Calculated properties

Crystal	Space group	Case	Method	Calculated min. direct gap [eV]
BaLaAgS3	Cmcm	+3% uniaxial strain along [001], other dimensions held	OFR2	2.206
molybdenum dinitride	P6$_3$/mmc	-	B3LYP	2.056
sodium copper carbide NaCuC$_2$	P4/mmm	-	MGGAC	1.343
ordered GeS$_{0.5}$Te$_{0.5}$	R3m	-	OFR2	0.664
ordered Sc$_{0.5}$In$_{0.5}$WN$_3$	Pm	-2% (100) biaxial strain	DFT (LDA)	1.375
rubidium tetrabromopalladate	I4/mmm	-	rev-vdW-DF2	1.248
ordered Mg$_{0.5}$Zn$_{0.5}$S$_{0.75}$Se$_{0.25}$	Pm	-0.8% uniaxial deformation along [010]	r2SCAN0	4.390
LaYCN$_2$O$_2$	P3m1	-	GW (G0W0@PBE)	5.160